First-principles data

| Crystal | Space group | Case | Theory | Remark | Result |
|---|---|---|---|---|---|
| HP-LaPdSn | - | ε_[11-20] = +3%, uniaxial | CHGNet 0.3.0 (machine-learned potential) | - | lowest optical phonon at the zone centre (negative if imaginary) 32.34 cm⁻¹ |
| HfZrSiP | R3m | - | DFT-PBEsol | - | resistivity times mean free path, ρλ (mean over directions) 13.63 10⁻¹⁶ Ω m²; resistivity times mean free path, ρλ (in the basal plane) 15.98 10⁻¹⁶ Ω m²; resistivity times mean free path, ρλ (along c) 10.52 10⁻¹⁶ Ω m²; Poisson's ratio (Hill average) 0.354; longitudinal speed of sound in a polycrystal 5.049 km/s; transverse speed of sound in a polycrystal 2.398 km/s |
| GeSiC | Imm2 | ε_[100] = -3%, uniaxial | DFT-r2SCAN | - | longest distance from C to its first shell of neighbours 2.045 Å; mean transverse strain 0.737 % |
| Mg3Zn2Se5 | R-3m | - | DFT-r2SCAN | - | theoretical smallest direct gap 1.547 eV |
| CrC2 | P6/mmm | - | MACE-MPA-0 (machine-learned potential) | not the ground state | volume 7.3 Å³/atom |
| rock-salt ScAs | - | - | DFT-PBEsol | - | bulk modulus 93 GPa |
| Ir2Ni4In2BC | I4/mmm | - | SOGGA | - | density of states within about 0.4 eV of the Fermi level 0.515 states/eV per atom; highest zone-centre vibration of the computed cell 881.6 cm⁻¹ |
| Rh2CdHg3 | Cmmm | ε = +3% along [010], all other strain components zero | DFT-HSE06 | - | density of states within about 0.2 eV of the Fermi level 0.275 states/eV per atom; energy relative to the unstrained cell 7.322 meV/atom; uniaxial stress, positive in tension 4.111 GPa |